Cl-substituted hydroxylated MgO(111) (13.1 bridging OH/nm² before substitution, 9.8 OH/nm² replaced), cell area 0.92 nm²
functional: r2SCAN+rVV10
remark: a rebuilt layer, which a real surface needn't reach
vacuum level shift relative to the unmodified surface, referenced to the electrostatic potential deep in the slab: 3.32 eV

carbon (No. 227), N_i at the 90° Shockley partial, Burgers vector 1/6⟨112⟩, line along ⟨110⟩, glide plane (111), core structure: glide set, with the double-period reconstruction, one defect per 10.1 Å of line
functional: HSE06 on r2SCAN geometries
remark: the same calculation in r2SCAN missed its lab check in Si; the core shifts or is rebuilt, so it depends on the defects' spacing
segregation energy from the bulk (charge state 0) to the dislocation core (charge state +1), Fermi level at mid-gap, sign chosen so that positive means attraction: 5.62 eV
Eb to the dislocation (q = +1, Eb > 0 attractive): 7.57 eV
Eb to the dislocation (q = 0, Eb > 0 attractive): 5.45 eV
Eb to the dislocation (q = -1, Eb > 0 attractive): 6.29 eV

bare (001) surface of monoclinic HfO2, C atom (in C4F4; bonded to 2 C, and to Hf of the surface) of reacted hexafluorobutadiene (split into C4F4 (on Hf and O) and 2 × F (on Hf)), surface concentration Γ = 0.95 nm⁻²
functional: r2SCAN+rVV10
remark: the surface is metastable, as it has a lower form; other products may be lower
lower end of the C–C bond-length range: 1.34 angstrom
max. C-C bond distance: 1.49 angstrom
C–Hf bond length to the surface: 2.34 angstrom
vertical position with respect to the top non-H surface atom prior to adsorption: 0.7 angstrom

the reaction Co(acac)2(g) + 8 O2(g) → Co(s) + 10 CO2(g) + 7 H2(g), acac: acetylacetonate
functional: ωB97M-V with measured sublimation enthalpies
remark: this method missed its lab check
ΔH_rxn(298 K): -31.86 eV

an extra Sr atom in porous organosilicate glass (SiCOH) with two methyl groups to three Si, charge +2, Fermi level at mid-gap, mean over cells' lowest sites
functional: HSE06 on r2SCAN geometries
remark: not checked against measurements; the glass is a bond-switching model
E_sol (ref. free Sr atom): -3.10 eV

amorphous In-Zn oxide (In:Zn = 2:1), Zn atom (bonded to 4 O; 3.29 Å from the defect) at interstitial H (charge +1; as a hydroxyl; nearest metals In at 2.6 Å, In at 2.7 Å, In at 3.0 Å, In at 3.1 Å and In at 3.1 Å)
functional: DFT-r2SCAN
remark: not checked against measurements; a learned potential made the glass; includes a lasting rearrangement of the glass; without the cell's charged background, about 0.2 eV higher per unit of positive charge; with the core hole its sign may differ
Zn 1s binding energy shift without final-state effects, relative to the Zn average in the defect-free film: 0.04 eV
initial-state contribution to the Zn 1s binding energy shift, referenced to the same atom with no defect present: 0.03 eV

aluminium nitride, pair made of O replacing N and C replacing N (O_{N}–C_{N}), charge +1, spin 1/2, about C1 symmetry, nucleus: Al with 3 N at 1.87 to 1.91 Å and 1 C at 1.95 Å, 1.95 Å from the atom with the most spin
functional: DFT-HSE06
aluminum-27 nuclear quadrupole coupling eQV_zz/h: 3.65 MHz
EFG asymmetry parameter η: 0.48
atomic spin population (Voronoi partitioning): 0.028 electrons
PAW-sphere p spin population of the atom: 0.012 electrons
d-projected spin magnetization within the atom's PAW sphere: 0.008 electrons

amorphous In-Ga-Zn-O (In:Ga:Zn = 3:2:1), O atom (of a hydroxyl; neighbours Ga at 1.93 Å (which has 4 O), In at 2.33 Å (6 O), In at 2.60 Å (6 O); H at 0.973 Å; 0.97 Å from the defect) at interstitial H (charge +1; as a hydroxyl; nearest metals Ga at 2.4 Å, Zn at 2.7 Å, In at 2.7 Å, Ga at 2.8 Å and In at 3.2 Å)
functional: DFT-r2SCAN
remark: not checked against measurements; a learned potential made the glass; without the cell's charged background, about 0.2 eV higher per unit of positive charge; with the core hole its sign may differ
O 1s binding energy shift without final-state effects, relative to the O average in the defect-free film: 1.47 eV
initial-state contribution to the O 1s binding energy shift, referenced to the same atom with no defect present: 1.51 eV

a-Ga-Zn-O (cation ratio Ga:Zn = 2:1), interstitial H (charge 0; as H on metal; nearest metals Zn at 1.8 Å, Zn at 1.9 Å, Zn at 2.8 Å, Zn at 3.1 Å and Ga at 3.3 Å)
functional: DFT-HSE06
remark: not checked against measurements; a learned potential made the glass
½[ε(q+1/q) − ε(q/q−1)], positive if this form is never stable, counting only the hydride at -1: 2.06 eV

Co at the Σ7 (0001) twist grain boundary in hcp Ru, substituting for Ru, 0.75 solute atoms per nm²
functional: r2SCAN + Landauer transport
remark: this method missed its lab check on pure metals' clean boundaries; what a magnetic solute adds depends strongly on the functional; the functionals differ on the solute's moment; may not be converged
ΔRA relative to the clean boundary: 0 fΩ m²
area-specific resistance: 0.627 fΩ m²
average electron reflection coefficient: 51.4 %
areal Landauer conductance: 0.8193 ×10¹⁵ S/m²

carborundum (No. 216), Sn_Si at the Si core of the 90° Shockley partial dislocation, Burgers vector 1/6⟨112⟩, line along ⟨110⟩, glide plane (111), core structure: glide set, with the double-period reconstruction, one defect per 12.3 Å of line
functional: DFT-r2SCAN
dNN(Sn) at the dislocation core, q = 0: 2.12 angstrom
Löwdin Q(Sn), core site, charge state 0: 1.08 e
lowest-energy site to core center distance (q = 0): 1.9 angstrom
excess Voronoi volume, in the undecorated dislocation core, of the lowest-energy site for defect charge 0: 9.2 %

Si0.5Ge0.5(100)-(2×1), with one F on each dimer atom, etch step (*Ge)(*Si)GeF2 + HF(g) → (*Ge)GeF3 + *SiH (HF breaking the Ge-Si back bond; once the site has reacted with 1 F2), at the Ge that starts bonded to F at 1.72, F at 1.78, Si at 2.40 and Ge at 2.43 Å, whose 2.40 Å bond breaks, 1.22 nm² cell
functional: HSE06-D3(BJ)//r2SCAN+rVV10
remark: not checked against measurements; one random arrangement of the alloy
binding energy of the reactant to the surface (negative if bound): -0.42 eV
reaction energy from separated reactants to product: -0.04 eV

beta-trisilicon tetranitride, pair made of interstitial H and Ti replacing Si (H_{i}–Ti_{Si}), total magnetic moment 1 μB for q = -2 and 0 μB for q = -3, metastable configuration at q = -2
functional: HISS
remark: the pair isn't bound at some charges
total mass-weighted distortion ΔQ (-2/-3): 2.12 amu^½ Å
maximum displacement of any atom between the q = -2 and q = -3 geometries: 0.18 angstrom

protonolysis reaction Sn(CH3)3I(g) + HI(g) → Sn(CH3)2I2(g) + CH4(g)
functional: ωB97M-V//ωB97X-D3(BJ)
molar reaction enthalpy ΔrH at T = 298 K: -126.5 kJ mol⁻¹
ΔG_rxn (100 °C, 1 bar): -122.4 kJ mol⁻¹
ΔG_rxn (200 °C, 1 bar): -121.0 kJ mol⁻¹
ΔG_rxn (300 °C, 1 bar): -119.3 kJ mol⁻¹
ΔG_rxn (400 °C, 1 bar): -117.4 kJ mol⁻¹

gas-phase reaction of Nb(N(CH3)2)5 with HCOOH to form Nb(N(CH3)2)4(HCOO) and HN(CH3)2
functional: ωB97X-D3(BJ)
molar reaction entropy ΔrS at T = 298 K and p = 1 bar: 11.2 J/(mol K)
ZPE correction to ΔH_rxn: 3.6 kJ mol⁻¹

CoFe (Pm-3m), in tension along [110], other stresses relaxed
functional: DFT-PBEsol
remark: this method missed its lab check; in PBEsol an instability sets in before the peak
tensile σ_ideal (first true-stress peak): 38.8 GPa
ratio of theoretical strength to Young's modulus (σth/E): 0.142

gas-phase dissociation TeMe(NiPr2) → TeMe + NiPr2
functional: ωB97M-V//ωB97X-D3(BJ)
remark: not checked against measurements
energy required to break the bond at T = 0 K: 1.66 eV

a-In-Ga-O (cation ratio In:Ga = 1:1), O atom (bonded to 3 In at 2.03 to 2.10 Å), pristine, quenched model 5
functional: r2SCAN with semicore states
remark: such values missed their lab check; a learned potential made the glass
¹⁷O quadrupolar coupling constant C_Q: 4.38 MHz

RuOF4 + BCl3 → RuOClF3 + BCl2F (gas-phase ligand exchange)
functional: r2SCAN-D4//ωB97X-D3(BJ)
remark: not checked against measurements; part of the path wasn't followed, so the barrier may be higher
activation enthalpy ΔH‡ at 298 K for the singlet pathway from isolated reactants: 17.4 kJ mol⁻¹

Ge(100)-(2×1), with one SH and one H on each dimer, and every SH on the same side of the row, band of the bend of SH bonded to Ge (the lower in wavenumber of 2 such; one mode per cell) at the reacting site before the step S-H* + SiMe3(NMe2) → S-SiMe3* + HNMe2, 1.3 nm² cell
functional: r2SCAN+rVV10
ν̃_harm: 696 cm^-1
ν̃_harm with H replaced by ²H: 507 cm^-1

a-Ga-Zn-O (cation ratio Ga:Zn = 1:1), Zn atom (bonded to 4 O at 1.90 to 2.03 Å), pristine, quenched model 5
functional: r2SCAN with semicore states
remark: such values missed their lab check; a learned potential made the glass
⁶⁷Zn quadrupolar coupling constant C_Q: 27.4 MHz

titanium(IV) carbide (No. 225), vacancy-mediated Pd diffusion, on the C sublattice, in a pair with one C vacancy
functional: RPBE on r2SCAN geometries
remark: not checked against measurements
solute–vacancy binding enthalpy at 0 K (positive when the pair is bound): 0.14 eV

theta-aluminum(III) oxide, pair made of Mg replacing Al and F replacing O (Mg_{Al}–F_{O}), defect charge -1, electron spin 1/2, O site with 3 O–Al bonds averaging 1.83 Å and Al site with 6 Al–O bonds averaging 1.93 Å, symmetry approx. C1
functional: r2SCAN on HSE06 geometries
remark: this charge is never the stable one
total net spin on aluminum atoms: 0.54 electrons
total net spin on fluorine atoms: 0.08 electrons
total net spin on magnesium atoms: 0.02 electrons
total net spin on oxygen atoms: 0.36 electrons

amorphous In-Ga-Zn oxide (In:Ga:Zn = 2:1:1), O atom (neighbours In at 2.04 Å (which has 4 O), Zn at 2.07 Å (4 O), In at 2.10 Å (6 O), In at 2.11 Å (6 O)), defect-free, quenched sample 7, 1 eV broadening, energy scale calibrated to ZnO's measured peak
functional: LAK with a full core hole on r2SCAN geometries
remark: such values missed their lab check; a learned potential made the glass
oxygen K-edge photoabsorption onset (defined by σ reaching 0.25 Mb): 531.56 eV
spectral centroid Ec of the oxygen K-edge absorption in the range 528 to 548 eV: 538.66 eV
1st peak energy in O K-XANES (of 3 peaks): 533.1 eV
O K-edge XAS peak position (peak 2 of 3): 536.4 eV
energy of the 3rd of 3 peaks in the O K-edge XAS spectrum: 545.1 eV

α-cristobalite SiO2(101) surface with 4.9 single silanol groups per nm², C atom (in C8H24N4O3Ta; bonded to 3 H and N; one of 7 alike) of the adsorbed product of the step O-Ta(NMe2)4* + O3 → O-Ta(NMe2)3(NMeCH2-OOOH)* (earlier: Ta(NMe2)5 binds at O-H and loses NMe2 as HNMe2), surface concentration Γ = 0.61 nm⁻²
functional: r2SCAN+rVV10
remark: the product may have lower forms
shortest C-H bond distance: 1.09 angstrom
longest C–H bond length: 1.10 angstrom
C–N bond length: 1.46 angstrom
vertical position with respect to the top non-H surface atom prior to adsorption: 3.4 angstrom

clean GaSb(110), etch step *Ga + *SbH2 + HF(g) → *Ga-F + SbH3(g) (HF turning SbH2 into SbH3; once the site has reacted with 2 HF), cell area 1.58 nm²
functional: transition-state theory on rev-vdW-DF2//r2SCAN+rVV10
remark: not checked against measurements; a higher saddle may lie on the way; the products lie above the transition state; the reference surface relaxed to a lower form
log10(rate/s⁻¹) per free site, from the gas at 1 Torr and 25 °C: -2.7
log10(rate/s⁻¹) per free site, from the gas at 1 Torr and 250 °C: -0.6
log10(rate/s⁻¹) per free site, from the gas at 1 Torr and 600 °C: 0.6
log10 of the rate constant (s⁻¹) from the adsorbed state at 25 °C: 0.1
log10 of the rate constant (s⁻¹) from the adsorbed state at 250 °C: 5.1
log10 of the rate constant (s⁻¹) from the adsorbed state at 600 °C: 7.9

polar o-Hf0.5Zr0.5O2 with 12.5% of the cations replaced by Sc and 3.12% of the O sites left vacant as compensation, polar-phase (111) in-plane lattice, ε∥ = -2%, this phase in its lowest-energy epitaxial orientation, single quasirandom Hf14Zr14Sc4O62 supercell
functional: r2SCAN+rVV10
remark: the best-oriented polar phase is strongly distorted
volume/cation: 32.82 Å^3
(σxx + σyy)/2 with z along the plane normal, tensile positive: -5.8 GPa

Ti diffusion along the coincidence interface of Cu(111) with bcc Ta(110), coincidence lattice with 14:10 surface cells, θ = 10.2°, ε(Ta) = 3.1%, -2.7%
functional: DFT-r2SCAN
remark: this method missed its lab check; an idealized interface
substitutional Ti energy relative to the most stable Ti site there: 0.00 eV
energy of the Ti_Cu–v_Cu pair above the most favourable Ti configuration there: 0.46 eV

the aqueous cleavage of the Si-Ge bond of SiF3-Ge(GeH3)3 (a cluster model of SiGe) by F⁻, 3 further explicit waters, etchant at 1 mol/L, associative path
functional: r2SCAN-D4/SMD//B3LYP-D4
remark: this method missed its lab check; rough, as its top isn't a saddle; ωB97M-V's barriers for Ge and SiGe are far above those from measured etch rates
ΔG‡ at 25 °C (maximum rise in G from the reactants or any prior minimum): 30.5 kJ mol⁻¹
base-10 logarithm of the per-bond Eyring rate in s⁻¹ at 25 °C and an etchant concentration of 1 mol L⁻¹: 7.5

amorphous In-Ga-Zn-O (In:Ga:Zn = 2:3:1), Zn atom (bonded to 5 O at 2.02 to 2.33 Å), pristine, quenched model 6
functional: LAK on r2SCAN geometries
remark: such values missed their lab check; a learned potential made the glass
⁶⁷Zn quadrupolar coupling constant C_Q: 15.7 MHz

lateral Zr diffusion within the coincidence-lattice interface of Rh(111) on Ti-terminated TiN(111), commensurate 16:13 interface supercell, rotated 13.9°, TiN strained -0.4%/-0.4%
functional: RPBE
remark: the same calculation in r2SCAN missed its lab check; an idealized interface; metastable, as the host can rebuild around the defect
E_seg relative to the most stable bulk Rh site (negative = bound): 0.00 eV

anatase-structured TiO2–SnO2 ordered as a (001) superlattice, 2/1 cation-layer repeat, stress σ = 0, SG I41/amd, ideal anatase axes, a ≤ b
functional: PBEsol on r2SCAN+rVV10 geometries
remark: this method missed its lab check
ε∞ along a: 5.87
high-frequency dielectric constant along b: 5.87
c-axis electronic dielectric constant: 5.44